DFT results

Compound  Symmetry  Case  Method  Result
Mn4CuAl5  P4/mmm  -  DFT (LDA)  density of states N(E) averaged over approximately EF ± 0.2 eV 0.537 states/eV per atom; spin polarisation near the Fermi level -33.81 %; maximum site-projected spin moment 2.088 μB; E_MAE (easy axis > 0) 0.133 meV atom⁻¹; MAE density (easy axis if positive) 1.673 MJ/m³; element-resolved orbital moment for the most magnetic element 0.048 μB
Au6ZnGa  P-6m2  -  DFT-r2SCAN  density of states N(E) averaged over approximately EF ± 0.2 eV 0.309 states/eV per atom
CrV2WN4  P-6m2  -  SOGGA  density of states N(E) averaged over approximately EF ± 0.2 eV 0.530 states/eV per atom
orthorhombic Ni₃Pt₂Mn  #47  4 GPa  DFT-r2SCAN  density of states N(E) averaged over approximately EF ± 0.2 eV 0.783 states/eV per atom; spin polarisation near the Fermi level -42.43 %; maximum site-projected spin moment 3.612 μB
BiTeSe3  P21/m  at 2 GPa  DFT-r2SCAN  density of states N(E) averaged over approximately EF ± 0.2 eV 0.301 states/eV per atom
rhombohedral Al₂Fe₅  #166  -  DFT-PBEsol  density of states N(E) averaged over approximately EF ± 0.2 eV 0.685 states/eV per atom; spin polarisation near the Fermi level -22.78 %; maximum site-projected spin moment 2.313 μB
orthorhombic Co₅MoWTa  #38  -  DFT-PBEsol  density of states N(E) averaged over approximately EF ± 0.2 eV 1.028 states/eV per atom; spin polarisation near the Fermi level 7.45 %; Voigt–Reuss–Hill shear modulus 107.4 GPa; isotropic Young's modulus in the Voigt–Reuss–Hill (VRH) scheme 285.0 GPa; maximum site-projected spin moment 0.508 μB; polycrystalline Poisson's ratio ν (Hill average) 0.326
tetragonal IrCo₅  #123  (001)-plane biaxial strain: -1%  DFT-r2SCAN  density of states N(E) averaged over approximately EF ± 0.2 eV 0.833 states/eV per atom; spin polarisation near the Fermi level -58.49 %; maximum site-projected spin moment 1.999 μB
trigonal Ni₂Mo₃Nb₄  #164  ε_[1-100] = -1.5%, uniaxial  HISS  density of states N(E) averaged over approximately EF ± 0.2 eV 0.579 states/eV per atom; ΔE vs. the undeformed cell 2.419 meV atom⁻¹; uniaxial stress (tension positive) -3.307 GPa
monoclinic CoFe₄Mn₃  #10  -  DFT-PBEsol  density of states N(E) averaged over approximately EF ± 0.2 eV 1.408 states/eV per atom; spin polarisation near the Fermi level 33.43 %; maximum site-projected spin moment 2.199 μB
Pt3Pd2Cu  P-3m1  at 6 GPa  DFT-r2SCAN  density of states N(E) averaged over approximately EF ± 0.2 eV 1.410 states/eV per atom
cubic Rh₂NbMg  #225  -  MN15-L  density of states N(E) averaged over approximately EF ± 0.2 eV 0.795 states/eV per atom; Fermi-surface average of vF 2.809 10⁵ m/s
tetragonal Mg₅Ba₂Si₃  #99  -  WC  density of states N(E) averaged over approximately EF ± 0.2 eV 0.339 states/eV per atom
trigonal Pt₂TiS₂Se₄  #156  0.5 GPa  rev-vdW-DF2  density of states N(E) averaged over approximately EF ± 0.2 eV 0.252 states/eV per atom
tetragonal Ga₂Cr₅Ti  #115  ε_[100] = +1.5%, uniaxial  DFT-PBEsol  density of states N(E) averaged over approximately EF ± 0.2 eV 0.784 states/eV per atom; ΔE vs. the undeformed cell 2.487 meV atom⁻¹; uniaxial stress (tension positive) 4.381 GPa
orthorhombic Al₄CuNiCo₂  #25  -  DFT-r2SCAN  density of states N(E) averaged over approximately EF ± 0.2 eV 0.336 states/eV per atom; Voigt–Reuss–Hill shear modulus 100.4 GPa; isotropic Young's modulus in the Voigt–Reuss–Hill (VRH) scheme 253.2 GPa; polycrystalline Poisson's ratio ν (Hill average) 0.261; longitudinal sound velocity vl (polycrystalline) 7.107 km s⁻¹; shear sound speed (polycrystalline) 4.043 km s⁻¹